| Formula | Symmetry | System | Functional | Remark | Result |
|---|---|---|---|---|---|
| K₂TlPO₄ | I4̄2m, tetragonal | - | SevenNet-l3i5 (machine-learned potential) | - | E_form -1.93 eV per atom |
| Pd₄AuIn₃ | P4/mmm, tetragonal | neutral Au(In) defect (site 2 of 3), 32-atom simulation cell, with respect to the elemental phases | DFT (LDA) | doubtful: it includes the strain energy of another functional's geometry | defect formation enthalpy ΔHf 0.88 eV |
| anti-CdI2-type tantalum hemicarbide | - | Ir(Ta) defect, site fraction 1/18 | DFT-PBEsol | - | substitution energy 1.73 eV |
| NiSn6Bi | C2/m | (110) surface, 3.4 Å film | DFT-HSE06 | doubtful | electron work function 4.51 eV |
| PtSe | Fm3̄m, cubic | - | DFT-PBEsol | - | compression modulus 155 GPa |
| W4Ni9 | R-3m | neutral W vacancy (16-fold site), 52-atom cell | DFT-r2SCAN | - | mean outward relaxation of the nearest neighbours around the defect -0.012 Å; maximum host-atom displacement Δr_max 0.083 Å |
| HfTaCN | P3m1 | (11-20) surface, 7.7 Å film | DFT-PBEsol | - | density of states within about 0.2 eV of the Fermi energy 0.543 states/eV per atom |
| diplatinum silicide | P31m, trigonal | Re(Pt) defect (4-fold site), site fraction 1/18 | DFT-r2SCAN | - | substitution energy 1.96 eV |
| Ta2Se | P4/nmm | As substituting for Ta (14-fold site), 1 in 16 | optB88-vdW | - | density of states within about 0.4 eV of the Fermi energy 0.587 states/eV per atom |
| La₂Rh₃AuGa₄ | P4̄m2, tetragonal | neutral V(Rh) defect (4-fold site), 30-atom host supercell | DFT-HSE06 | - | density of states within about 0.4 eV of the Fermi energy 0.550 states/eV per atom |
| Ti₂PdAl₈ | P4/mmm, tetragonal | neutral Ti(Pd) defect, 44-atom host supercell | DFT-PBEsol | - | density of states within about 0.4 eV of the Fermi energy 0.513 states/eV per atom |
| Ti₂WAl | P4/mmm, tetragonal | (110) surface plane, 11.4 Å thick | optB88-vdW | - | density of states within about 0.2 eV of the Fermi energy 0.927 states/eV per atom |
| AuCoS2 | P63/mmc | (11-20) surface, 8.3 Å film | DFT-r2SCAN | - | electron affinity χ 5.51 eV |
| Ru₃Sn₇ | Im3̄m, cubic | Ag(Sn) defect (7-fold site), site fraction 1/28 | DFT-HSE06 | - | theoretical gap between the highest occupied and lowest unoccupied levels 0.000 eV |
| Zr₄VC₂N₃ | Imm2, orthorhombic | neutral Vac(Zr) defect (site 4 of 4), 30-atom simulation cell, with respect to the elemental phases | DFT-r2SCAN | - | defect formation enthalpy ΔHf 3.30 eV |
| V₁₂Ga₃Sn | Pmmm, orthorhombic | neutral antisite vanadium on the Ga sublattice (site 2 of 2), 32-atom host supercell | DFT-r2SCAN | - | density of states within about 0.4 eV of the Fermi energy 1.210 states/eV per atom |
| Cd₂SSe | I4₁/amd, tetragonal | (110) surface plane, 5.9 Å thick | DFT-HSE06 | doubtful: this k-mesh is coarse for a metal | electron work function 5.14 eV |
| Ba₂LaTaO₆ | C2/m, monoclinic | - | DFT-HSE06 | - | compression modulus 133 GPa |
| RhZn₂Al₆ | P6̄2m, hexagonal | - | DFT-r2SCAN | - | atomic volume 15.3 Å^3/atom |
| MgTlO₆I | P312, trigonal | (112̄0) surface plane, 7.8 Å thick | optPBE-vdW | - | electron affinity χ 6.93 eV |
| NbSn₂ | I4/mmm, tetragonal | (001) surface plane, 18.5 Å thick | DFT-PBEsol | - | E_surf 1.15 J m⁻² |
| 4H-cadmium bromide | - | isolated sheet, 2 monolayers | DFT (LDA) | - | ionization potential (IP) 7.40 eV |
| NaMnBi | P4/nmm, tetragonal | neutral V(Bi) defect, 24-atom host supercell | mBEEF | doubtful | net magnetic moment of the simulation cell (spin only) 0.178 μB; largest local magnetic moment (spin contribution) 4.117 μB |
| TaMoN₂ | P3̄m1, trigonal | (101̄0) surface plane, 12.4 Å thick | DFT-HSE06 | - | electron work function 4.17 eV |